Calculated properties

According to GGA-PBE, cubic BaZrO₃ (lattice fixed to that of SrZrO₃) has a mean nearest-neighbour distance of 2.260 Å and a mean bond length between the Ba site and its 12 nearest neighbours of 2.952 Å.

At the GGA-PBE level, TiSi₂C₃ in I4̄m2 (+2% equibiaxial strain in (001), other strain components zero) shows a mean nearest-neighbour distance of 1.953 Å, a shortest Ti–X distance (X in the first shell) of 2.051 Å and a maximum first-shell bond length around titanium of 2.051 Å.

According to GGA-PBE, GdCo₂Si₂ in I4/mmm (uniaxial [001] strain of +2.4%, laterally clamped) has a mean nearest-neighbour distance of 2.440 Å, a shortest Gd–X distance (X in the first shell) of 3.050 Å and a maximum first-shell bond length around gadolinium of 3.178 Å.

According to rVV10, Mn2SbPSe6 in R3 (+2.4% biaxial strain in the (0001) plane, other dimensions held) has a mean nearest-neighbour distance of 2.475 Å, a shortest Se–X distance (X in the first shell) of 2.317 Å and a maximum first-shell bond length around selenium of 2.775 Å.

At the GGA-PBE level, PtPd₂Ni₃Si₃ in Amm2 (shear strain of +3.38% between the [010] and [001] directions) shows a mean nearest-neighbour distance of 2.363 Å, a shortest Pd–X distance (X in the first shell) of 2.430 Å and a maximum first-shell bond length around palladium of 2.789 Å.

According to GGA-PBEsol, a 2D sheet of SnSSe (lattice fixed to that of WSSe) has a mean nearest-neighbour distance of 2.620 Å, a thickness between the outermost atoms of 3.842 Å and a mean bond length between the Sn site and its 6 nearest neighbours of 2.673 Å.

According to PBE+D3(BJ), TiPtS₂Se₂ in P2/m (lattice fixed to that of SnPtS₂Se₂) has a mean nearest-neighbour distance of 2.484 Å and a mean bond length between the Ti site and its 6 nearest neighbours of 2.532 Å.

At the rev-vdW-DF2 level, TiMo2ReS8 in P-6m2 (+1.5% shear strain between [11-20] and [1-100]) shows a mean nearest-neighbour distance of 2.408 Å, a shortest Re–X distance (X in the first shell) of 2.389 Å and a maximum first-shell bond length around rhenium of 2.394 Å.

According to GGA-PBEsol, Na₃AgO in Pm3̄m (-2.4% equibiaxial strain in (001), other strain components zero) has a mean nearest-neighbour distance of 2.443 Å, a shortest O–X distance (X in the first shell) of 2.246 Å and a maximum first-shell bond length around oxygen of 2.302 Å.

According to GGA-PBE, SnSi₁₁ in Cm (uniaxial [001] strain of -2.25%, laterally clamped) has a mean nearest-neighbour distance of 2.357 Å, a shortest Si–X distance (X in the first shell) of 2.325 Å and a maximum first-shell bond length around silicon of 2.547 Å.

According to GGA-PBEsol, Nb₂Mo₅ in Fmmm (uniaxial [100] strain of +2%, laterally clamped) has a mean nearest-neighbour distance of 2.720 Å, a shortest Mo–X distance (X in the first shell) of 2.695 Å and a maximum first-shell bond length around molybdenum of 3.226 Å.

At the GGA-PBEsol level, SnSi₃O₈ in P2/m (shear strain of +5.4% between the [010] and [100] directions) shows a mean nearest-neighbour distance of 1.800 Å, a shortest Sn–X distance (X in the first shell) of 1.972 Å and a maximum first-shell bond length around tin of 2.079 Å.

At the GGA-PBE level, Sn₂ZrTiO₆ in P4mm (lattice fixed to that of Pb₂ZrTiO₆) shows a mean nearest-neighbour distance of 2.042 Å and a mean bond length between the Sn site and its 4 nearest neighbours of 2.419 Å.

According to r²SCAN, a 2D sheet of AlCl₃ (biaxial strain ε∥ = -2%) has a mean nearest-neighbour distance of 2.309 Å, a thickness between the outermost atoms of 2.669 Å, a shortest Cl–X distance (X in the first shell) of 2.309 Å and a maximum first-shell bond length around chlorine of 2.309 Å.

At the GGA-PBEsol level, Sc₂InN₃ in C2/m (shear strain of +4.5% between the [001] and [010] directions) shows a mean nearest-neighbour distance of 2.227 Å, a shortest N–X distance (X in the first shell) of 2.192 Å and a maximum first-shell bond length around nitrogen of 2.327 Å.

At the GGA-PBE level, Ba₂ZrSi₂O₈ in P4bm (+3% equibiaxial strain in (001), other strain components zero) shows a mean nearest-neighbour distance of 1.856 Å, a shortest Si–X distance (X in the first shell) of 1.611 Å and a maximum first-shell bond length around silicon of 1.705 Å.

At the r²SCAN level, a 2D sheet of WSSe shows a mean nearest-neighbour distance of 2.449 Å, a thickness between the outermost atoms of 3.394 Å, a unit-cell edge length a of 6.494 Å, a unit cell dimension b of 11.24 Å and a mean bond length between the W site and its 6 nearest neighbours of 2.473 Å.

According to GGA-PBE, BaSrTi₂O₆ in Fm3̄m (shear strain of +2.25% between the [001] and [110] directions) has a mean nearest-neighbour distance of 2.155 Å, a shortest O–X distance (X in the first shell) of 1.994 Å and a maximum first-shell bond length around oxygen of 1.995 Å.

According to GGA-PBE, a 2D sheet of SnO has a mean nearest-neighbour distance of 2.128 Å, a thickness between the outermost atoms of 2.729 Å, a unit-cell edge length a of 3.408 Å and a mean bond length between the Sn site and its 5 nearest neighbours of 2.413 Å.

According to rev-vdW-DF2, VSnPtSe₆ in P3m1 (uniaxial [112̄0] strain of +1.5%, laterally clamped) has a mean nearest-neighbour distance of 2.596 Å, a shortest V–X distance (X in the first shell) of 2.553 Å and a maximum first-shell bond length around vanadium of 2.587 Å.

According to r²SCAN, LaIrGe₃ in I4mm (+2% equibiaxial strain in (001), other strain components zero) has a mean nearest-neighbour distance of 2.623 Å, a shortest La–X distance (X in the first shell) of 3.295 Å and a maximum first-shell bond length around lanthanum of 3.603 Å.

At the rev-vdW-DF2 level, Sc₂Ge₂Te₅ in P3̄m1 (uniaxial [11̄00] strain of +1%, laterally clamped) shows a mean nearest-neighbour distance of 2.921 Å, a shortest Te–X distance (X in the first shell) of 2.846 Å and a maximum first-shell bond length around tellurium of 3.085 Å.

According to GGA-PBEsol, Al₃PAsSb in Cm (lattice fixed to that of Ga₃PAsSb) has a mean nearest-neighbour distance of 2.424 Å and a mean bond length between the Al site and its 4 nearest neighbours of 2.486 Å.

According to GGA-PBE, Mn₄O₃S₃ in R32 (+3% equibiaxial strain in (0001), other strain components zero) has a mean nearest-neighbour distance of 2.133 Å, a shortest Mn–X distance (X in the first shell) of 2.026 Å and a maximum first-shell bond length around manganese of 2.285 Å.

According to GGA-PBEsol, TiPdSi₄ in Amm2 (lattice fixed to that of TiNiSi₄) has a mean nearest-neighbour distance of 2.506 Å and a mean bond length between the Pd site and its 10 nearest neighbours of 2.599 Å.

According to GGA-PBE, Pb₂SeTe in P4/mmm (uniaxial [110] strain of +1.5%, laterally clamped) has a mean nearest-neighbour distance of 3.204 Å, a shortest Se–X distance (X in the first shell) of 3.204 Å and a maximum first-shell bond length around selenium of 3.253 Å.

According to GGA-PBE, TiHfSi₄ in F222 (lattice fixed to that of TiVSi₄) has a mean nearest-neighbour distance of 2.499 Å and a mean bond length between the Hf site and its 10 nearest neighbours of 2.638 Å.

According to GGA-PBEsol, Ca2TiNbO6 in P4/mmm (on the lattice of Sr2TiNbO6) has a mean nearest-neighbour distance of 2.139 Å and a mean bond length between the Ca site and its 12 nearest neighbours of 2.800 Å.

According to GGA-PBEsol, Pb₂RuZrO₆ in I4/m (lattice fixed to that of Pb₂RuTiO₆) has a mean nearest-neighbour distance of 2.061 Å and a mean bond length between the Zr site and its 6 nearest neighbours of 2.033 Å.

At the GGA-PBE level, Fe₂CoPt in Pmm2 (+1.6% equibiaxial strain in (001), other strain components zero) shows a mean nearest-neighbour distance of 2.500 Å, a shortest Co–X distance (X in the first shell) of 2.438 Å and a maximum first-shell bond length around cobalt of 2.972 Å.